First-principles data

3R-silver aluminum oxide (carriers: holes) was studied in PBEsol, with the gap widened to HSE06's, where its electronic permittivity with the gap widened to HSE06's equals 5.1 and its static permittivity with the gap widened to HSE06's equals 9.6. AgB₄Ba₄Li₂NaS₁₂ [P2₁, no. 4] was studied in r²SCAN, where its magnetic moment equals 0.00 μB/atom. Within r²SCAN, Hf2Be2C3 [R-3m] is found to have a volume of 10.2 Å³/atom. In₃O₆Sn [R3, no. 146] was studied in r2SCAN+rVV10, where its least plasma energy over polarisations equals 3.17 eV, its ratio of the second-greatest to the greatest of the three principal plasma energies equals 1, its share of sunlight that a flat surface absorbs equals 61 %, its transmittance of daylight through a film 10 nm thick equals 96 %, its plasmonic quality −ε1/ε2 at 633 nm equals 0.00 and its reflectance at 633 nm equals 3 %. Within r2SCAN+rVV10, NaN5 [C2/c] is found to have a shear modulus of 6 GPa and a Young's modulus of 17 GPa. Within r²SCAN, the (110) surface plane of Co₂Cu₂Hf₃Sb₄ [P4̄m2, no. 115] (ISPIN = 1) is found to have a surface energy of 1.44 J/m2. CoFe4Te4 [Pmm2] (double counting: fixed, bands: r2scan, kelvin: 600) was studied in r2SCAN+DMFT at 600 K with a fixed double counting, paramagnetic, with an assumed rate for phonons, where its resistivity at 600 K by DMFT equals 353 μΩ cm and its paramagnet's Seebeck coefficient at 600 K by DMFT equals -17 μV/K. Within Boltzmann equation in r2SCAN+rVV10, AgHg2GaTe4 [I-4] is found to have a share of the lattice thermal conductivity that is tunnelling between modes at 300 K by the Boltzmann equation in r2SCAN of 14.10 % and a mean width of the phonons, as a share of their frequency, at 300 K by the Boltzmann equation in r2SCAN of 6.06 %. Within r2SCAN with the coupling to phonons, Nb4CoGe [P4/mcc] (spin-orbit: if heavy) is found to have a Sommerfeld coefficient γ in r2SCAN, with any correction for spin-orbit coupling of 18.75 mJ/(mol K²). Within r²SCAN, AgIn2AsS2 [Cmc21] is found to have a density of 5.10 g/cm³, an energy above competing phases of 22 meV/atom and a cohesive energy of 3.24 eV/atom. Within AMSET without the carriers' screening of phonons (r2SCAN's bands fitted to HSE06's, with spin-orbit coupling), La₂MoO₆ [I4₁/acd, no. 142] is found to have a mobility of electrons at 900 K by AMSET of 0.0 cm²/(V s), a peak power factor with electrons at 900 K by AMSET of 1.0 μW/(cm K²), a Seebeck coefficient with 10¹⁹ electrons per cm³ at 900 K by AMSET of -552 μV/K, a peak figure of merit with electrons at 900 K for an assumed lattice of 0.08, a mobility of electrons at 900 K by AMSET along the second-best axis of 0.0 cm²/(V s) and a rate at which polar phonons scatter electrons in the pure crystal at 900 K of 1085.3 per ps. GeO₃Sn [R3̄, no. 148] was studied in AMSET (on r2SCAN's bands), where its mobility of electrons in the photodiode equals 24.1 cm²/(V s) and its mobility of holes in the photodiode equals 91.7 cm²/(V s). The (111̄) surface plane of Cu₂GaP₃S₃Si₂Zn [P2, no. 3] was studied in r2SCAN+rVV10 (remark: may be polar), where its surface energy equals 1.02 J/m2. Be₄MgS₅ [I4̄, no. 82] was studied in HSE, where its computed least direct gap equals 4.64 eV. Within r²SCAN, Li₅Sn₂ [R3̄m, no. 166] is found to have a density of 3.57 g/cm³, an energy above competing phases of -2 meV/atom and a states at Fermi level of 0.15 per eV per atom. When it is measured, the density is 3.54 g/cm³ (rhombohedral, from lattice constants). SbSn₄ [I4₁/a, no. 88] was studied in G0W0@r2SCAN, where its lifetime of electrons at 2 eV by G0W0 equals 4.9 fs, its inelastic mean free path of electrons at 2 eV by G0W0 equals 2.6 nm, its inelastic mean free path of electrons at 5 eV by G0W0 equals 1.2 nm, its lifetime of holes at 2 eV by G0W0 equals 11.0 fs and its inelastic mean free path of holes at 2 eV by G0W0 equals 5.3 nm. Within HSE, Al₄O₁₂Si₃ [Pmma, no. 51] is found to have a magnetic moment of 0.00 μB/atom. Within GGA-PBEsol, AlMnSi [P4/nmm, no. 129] is found to have a phonon-limited resistivity at 300 K along the best direction of 31.28 μΩ cm, a mean spin polarisation of a current that phonons alone scatter of 84 %, a size of the mean spin polarisation of a current that phonons alone scatter of 84 % and a largest spin polarisation along any direction of a current that phonons alone scatter of 94 %. Within r2SCANh, AgBa₂BiO₁₂Ti₄ [Amm2, no. 38] is found to have a computed band gap with spin-orbit coupling of 3.46 eV, a density of 6.35 g/cm³ and an energy above competing phases of 28 meV/atom. Within r²SCAN, the (041) surface plane of B₂Mo₂Ta₅W₂ [Cmmm, no. 65] is found to have a surface energy of 3.66 J/m2. Within r²SCAN, F₂Sr₂Te [I4/mmm, no. 139] is found to have a density of 4.96 g/cm³, an energy above competing phases of 16 meV/atom and a cohesive energy of 4.87 eV/atom. F₈SnV [Pmna, no. 53] was studied in r2SCAN+U+rVV10, where its shear modulus equals 23 GPa and its Young's modulus equals 55 GPa. Within a switching path (energies and Berry phases in r2SCAN+U), gamma-Bi₂MoO₆ is found to have an ideal switching field of 12.0 MV/cm. Within r²SCAN, InLa₅S₄ [I4/m, no. 87] is found to have a phonon-limited resistivity at 300 K along the best direction in r2SCAN of 33.21 μΩ cm, a ratio of the highest to the lowest resistivity by direction in r2SCAN of 1.48, a phonon-limited resistivity at 77 K by Ziman's formula in r2SCAN of 7.29 μΩ cm, a rise of the phonon-limited resistivity with temperature at 300 K in r2SCAN of 0.357 % per K, a Drude lifetime of the electrons at 300 K in r2SCAN of 13.5 fs and a plasma energy in r2SCAN of 2.92 eV. Within r²SCAN, Al₆Ga₆LiTb₄ [Im3̄m, no. 229] is found to have a bulk modulus of 73 GPa. TlAcO3 [P21/m] was studied in r²SCAN, where its volume equals 19.5 Å³/atom. Within HSE, Gd₆O₁₂W [R3̄, no. 148] is found to have a computed least direct gap of 4.45 eV and a computed band gap with spin-orbit coupling of 4.27 eV. Within r²SCAN, Ca₄In₂O [I4₁/amd, no. 141] is found to have a formation energy of -1.27 eV/atom. The (111) surface plane of F₆NOSb [P1, no. 1] was studied in r2SCAN+rVV10 (remark: may be polar), where its surface energy equals 0.31 J/m2. IrRhSe₃ [Pca2₁, no. 29] was studied in r2SCAN+rVV10, where its computed band gap equals 0.00 eV. Within r2SCAN+rVV10, ITe₂Y₃ [P3̄m1, no. 164] is found to have a formation energy of -1.22 eV/atom. Within r²SCAN, CoH₃Ni₅ [P31m, no. 157] is found to have a density of 8.47 g/cm³, an energy above competing phases of 63 meV/atom, a cohesive energy of 3.84 eV/atom and a states at Fermi level of 0.88 per eV per atom.